Computed values

- Si(110) with top-site H termination (one H per top Si atom) and 7.2 Cl per nm² substituted for H, removal of one surface atom as SiCl4(g), surface area of 1.25 nm² per cell: rev-vdW-DF2//r2SCAN+rVV10 (remark: not checked against measurements; an upper bound) energy required for removal at the least strongly held site found, any ligands being taken from the surface 3.79 eV
- corundum (alumina), As_O, 1E20 defects/cc, defect charge -1, free-carrier scattering off: r2SCAN + T-matrix and Boltzmann transport (remark: this method missed its lab check on dopants that give free carriers; the defect's scattering is probably a little low) average phonon-defect scattering rate at 2 THz due to force-constant changes only 2.7 ns⁻¹, average phonon-defect scattering rate at 3 THz due to force-constant changes only 18 ns⁻¹, average phonon-defect scattering rate at 4 THz due to force-constant changes only 140 ns⁻¹, average phonon-defect scattering rate at 6 THz due to force-constant changes only 280 ns⁻¹, average phonon-defect scattering rate at 8 THz due to force-constant changes only 230 ns⁻¹, average phonon-defect scattering rate at 12 THz due to force-constant changes only 250 ns⁻¹